## LaCrSbO6 (space group C2), element: Sb
r²SCAN+U results
V$_{zz}$(Sb): 8.88 10²¹ V/m²
asymmetry parameter of the electric field gradient at the antimony site: 0.20
¹²¹Sb quadrupole coupling constant: 116.5 MHz
highest zero-field quadrupole resonance frequency of antimony-121: 34.7 MHz